Calculated properties

formula	symmetry	system	theory	remark	result
AuC3V4	#194	nickel incorporated on the gold sublattice, 12.5% Ni doping	HSE06	-	average DOS within approximately ±0.4 eV of the Fermi level 0.391 states/eV per atom
BiSc2Se	#12	-	WC	-	average DOS within approximately ±0.4 eV of the Fermi level 0.528 states/eV per atom
CoGa2Mg	#14	-	TM	-	average DOS within approximately ±0.4 eV of the Fermi level 0.385 states/eV per atom
Cu3GaLa2	#69	-	LDA	-	average DOS within approximately ±0.4 eV of the Fermi level 0.846 states/eV per atom
AlAu2CaGa	#129	-	r2SCAN	-	average DOS within approximately ±0.4 eV of the Fermi level 0.389 states/eV per atom
AuMg2	#62	neutral antisite magnesium on the gold sublattice, calculated in a cell of 24 atoms	r2SCAN+SOC	-	average DOS within approximately ±0.4 eV of the Fermi level 0.320 states/eV per atom
Fe3PtPd3Ni5	Pm	-	PBEsol	-	average DOS within approximately ±0.4 eV of the Fermi level 0.917 states/eV per atom; spin polarization around the Fermi energy -58.40 %; highest spin magnetic moment among all atomic sites 3.088 Bohr magnetons
AlCaSi	#109	antimony incorporated on the silicon sublattice, substitution level 1/10	PBEsol	-	average DOS within approximately ±0.4 eV of the Fermi level 0.332 states/eV per atom
C2Mo3W	#3	neutral molybdenum self-interstitial, calculated in a cell of 24 atoms	OFR2	-	average DOS within approximately ±0.4 eV of the Fermi level 0.525 states/eV per atom
Cu2SeTe	I-42d	-	MGGAC	-	average DOS within approximately ±0.4 eV of the Fermi level 0.727 states/eV per atom
Mg2Pd9W	#123	-	r2SCAN+D3(BJ)	-	average DOS within approximately ±0.4 eV of the Fermi level 0.610 states/eV per atom
IrNiV6	#200	-	OFR2	-	average DOS within approximately ±0.4 eV of the Fermi level 1.004 states/eV per atom
FeLiO6Pb2	#146	-	BEEF-vdW	-	average DOS within approximately ±0.4 eV of the Fermi level 0.324 states/eV per atom; spin polarization around the Fermi energy -69.66 %; highest spin magnetic moment among all atomic sites 1.350 Bohr magnetons
La2Pt6PdB	R-3m	Ni substituting for Pt, 1 in 24	r2SCAN	-	average DOS within approximately ±0.4 eV of the Fermi level 0.483 states/eV per atom
epsilon-Ti2N	P42/mnm	V substituting for Ti, 25% V	r2SCAN	doubtful: the average over energy may be far from the value at the Fermi level itself, and can even change the other way	average DOS within approximately ±0.4 eV of the Fermi level 0.553 states/eV per atom
Al3Cu	#164	indium incorporated on the aluminum sublattice (site 5 of 7), 2.08% In doping	HSE12s	-	average DOS within approximately ±0.4 eV of the Fermi level 0.317 states/eV per atom
CoIr10Ni	#8	-	PBEsol	-	average DOS within approximately ±0.4 eV of the Fermi level 1.298 states/eV per atom; spin polarization around the Fermi energy -1.11 %; highest spin magnetic moment among all atomic sites 1.440 Bohr magnetons; formation energy referenced to the Amm2 phases of Ir5Co and Ir5Ni 2.059 meV/atom
Pt4S3Se3Te2	Cm	-	r2SCAN+SOC	-	average DOS within approximately ±0.4 eV of the Fermi level 0.297 states/eV per atom
N5V2W3	#8	antimony incorporated on the tungsten sublattice (site 2 of 3), substitution level 1/9	HSE06	doubtful: the cell isn't fully relaxed	average DOS within approximately ±0.4 eV of the Fermi level 0.139 states/eV per atom
1T-S2Ta	#164	iodine incorporated on the sulfur sublattice, 25% I doping	LDA	-	average DOS within approximately ±0.4 eV of the Fermi level 0.485 states/eV per atom
Ba3SbO6	R-3	-	r2SCAN	-	average DOS within approximately ±0.4 eV of the Fermi level 0.805 states/eV per atom
C3Ge7Si6	#160	-	OFR2	-	average DOS within approximately ±0.4 eV of the Fermi level 0.132 states/eV per atom
L12 Pt3Sn	-	zinc incorporated on the tin sublattice, 25% Zn doping	HSE06	-	average DOS within approximately ±0.4 eV of the Fermi level 0.412 states/eV per atom
HfTiSe3Te	P21/m	neutral Cu interstitial, 24-atom cell	EV93	-	average DOS within approximately ±0.4 eV of the Fermi level 0.434 states/eV per atom